| formula | space group | case | method | remark | result |
|---|---|---|---|---|---|
| PdInSn | P63mc | - | DFT (PBEsol) | - | average DOS within approximately ±0.2 eV of the Fermi level 0.365 states/eV per atom; shear modulus (VRH average) 18.56 GPa; Hill Young's modulus E_H 51.48 GPa; C11 96.76 GPa; C12 75.13 GPa; C13 61.52 GPa |
| CrTi₄ | No. 87 | - | hybrid DFT (HSE06) | - | average DOS within approximately ±0.2 eV of the Fermi level 0.725 states/eV per atom |
| AuRh₂Zn₃ | No. 65 | - | DFT (PBEsol) | - | average DOS within approximately ±0.2 eV of the Fermi level 0.205 states/eV per atom; shear modulus (VRH average) 71.29 GPa; Hill Young's modulus E_H 189.2 GPa; Poisson's ratio ν_H in the Hill approximation 0.327; polycrystalline longitudinal sound velocity 4.797 km s⁻¹; S-wave velocity of the polycrystalline material 2.431 km s⁻¹ |
| CdPt₂Zn | No. 123 | - | DFT (PBEsol) | - | average DOS within approximately ±0.2 eV of the Fermi level 0.224 states/eV per atom; Fermi velocity averaged over the Fermi surface 11.15 10⁵ m/s; polarization-averaged intraband plasma energy 7.111 eV; in-plane Drude plasma frequency 6.625 eV; c-axis Drude plasma frequency 7.995 eV; ρ_0λ averaged over transport directions 11.15 10⁻¹⁶ Ω m² |
| AsMnS₄ | No. 12 | - | r2SCAN+rVV10 | - | average DOS within approximately ±0.2 eV of the Fermi level 0.164 states/eV per atom; electron spin polarization in an energy window around E_F -10.23 %; largest atomic spin magnetic moment 2.802 Bohr magnetons |
| Cr2In | I4/mmm | - | DFT (PBEsol) | - | average DOS within approximately ±0.2 eV of the Fermi level 0.902 states/eV per atom; Fermi velocity averaged over the Fermi surface 2.883 10⁵ m/s; shear modulus (VRH average) 89.05 GPa; Hill Young's modulus E_H 228.7 GPa; C11 312.4 GPa; C12 114.2 GPa |
| As₄MgWZn₂ | No. 121 | - | DFT (PBEsol) | - | average DOS within approximately ±0.2 eV of the Fermi level 0.111 states/eV per atom; shear modulus (VRH average) 15.21 GPa; Hill Young's modulus E_H 42.24 GPa; C11 83.63 GPa; C12 52.59 GPa; C13 53.80 GPa |
| Rh₃Sn | No. 139 | biaxially strained by -2% in the (100) plane | rMS-RPBEl | - | average DOS within approximately ±0.2 eV of the Fermi level 1.247 states/eV per atom; Fermi velocity averaged over the Fermi surface 2.149 10⁵ m/s |
| AgNiP | F-43m | - | hybrid DFT (HSE06) | - | average DOS within approximately ±0.2 eV of the Fermi level 0.461 states/eV per atom; Fermi velocity averaged over the Fermi surface 8.576 10⁵ m/s |
| ScIn3 | I4/mmm | on the lattice of YIn3 | DFT (r2SCAN) | - | average DOS within approximately ±0.2 eV of the Fermi level 0.561 states/eV per atom; Fermi velocity averaged over the Fermi surface 7.087 10⁵ m/s; polarization-averaged intraband plasma energy 5.797 eV; in-plane Drude plasma frequency 5.644 eV; c-axis Drude plasma frequency 6.093 eV; ρ_0λ averaged over transport directions 11.28 10⁻¹⁶ Ω m² |
| Ir₂NiTi₃Zn₃ | No. 189 | cell parameters taken from Ti₃Ir₂NiAl₃ | DFT (LDA) | doubtful: the average over energy may be far from the value at the Fermi level itself, and can even change the other way | average DOS within approximately ±0.2 eV of the Fermi level 0.728 states/eV per atom |
| AgAl₄CoNi₂ | No. 123 | - | DFT (PBEsol) | - | average DOS within approximately ±0.2 eV of the Fermi level 0.529 states/eV per atom; shear modulus (VRH average) 59.63 GPa; Hill Young's modulus E_H 159.0 GPa; C11 272.4 GPa; C12 65.26 GPa; C13 144.8 GPa |
| AuGa₂La | No. 166 | biaxially strained by -1.5% in the (0001) plane | AM05 | - | average DOS within approximately ±0.2 eV of the Fermi level 0.493 states/eV per atom; Fermi velocity averaged over the Fermi surface 5.364 10⁵ m/s; strain energy E_s 5.489 meV atom⁻¹; mean biaxial stress (tension positive) -2.670 GPa |
| PdSi2 | Pnnm | - | DFT (r2SCAN) | - | average DOS within approximately ±0.2 eV of the Fermi level 0.293 states/eV per atom |
| TaNi3 | Pm-3n | - | MS1 | - | average DOS within approximately ±0.2 eV of the Fermi level 0.894 states/eV per atom |
| Ga₂In | No. 166 | - | DFT (r2SCAN) | - | average DOS within approximately ±0.2 eV of the Fermi level 0.347 states/eV per atom; Fermi velocity averaged over the Fermi surface 11.43 10⁵ m/s; polarization-averaged intraband plasma energy 7.774 eV; in-plane Drude plasma frequency 7.249 eV; c-axis Drude plasma frequency 8.731 eV; ρ_0λ averaged over transport directions 10.42 10⁻¹⁶ Ω m² |
| CuHfMgZn | No. 216 | - | SCAN | - | average DOS within approximately ±0.2 eV of the Fermi level 0.369 states/eV per atom; Fermi velocity averaged over the Fermi surface 6.784 10⁵ m/s |
| InMo₃ | No. 123 | cell parameters taken from Ta₃In | hybrid DFT (HSE06) | - | average DOS within approximately ±0.2 eV of the Fermi level 0.482 states/eV per atom; Fermi velocity averaged over the Fermi surface 5.386 10⁵ m/s |
| BaMgSi | P4/nmm | - | AM05 | - | average DOS within approximately ±0.2 eV of the Fermi level 0.113 states/eV per atom |
| MoNi₃Zn₂ | No. 123 | - | LAK | - | average DOS within approximately ±0.2 eV of the Fermi level 0.580 states/eV per atom |
| CGe₄Pb | No. 156 | - | hybrid DFT (HSE06) | - | average DOS within approximately ±0.2 eV of the Fermi level 0.210 states/eV per atom |
| NiAs-type PtSn | No. 194 | - | hybrid DFT (HSE06) | - | average DOS within approximately ±0.2 eV of the Fermi level 0.298 states/eV per atom; Fermi velocity averaged over the Fermi surface 12.25 10⁵ m/s |
| WMoIrAl | F-43m | - | DFT (LDA) | - | average DOS within approximately ±0.2 eV of the Fermi level 0.337 states/eV per atom; Fermi velocity averaged over the Fermi surface 3.616 10⁵ m/s |
| Co₂FeNiZr₂ | No. 12 | cell parameters taken from Zr₂Co₂NiPd | hybrid DFT (HSE06) | - | average DOS within approximately ±0.2 eV of the Fermi level 0.514 states/eV per atom; electron spin polarization in an energy window around E_F 16.55 %; largest atomic spin magnetic moment 3.166 Bohr magnetons |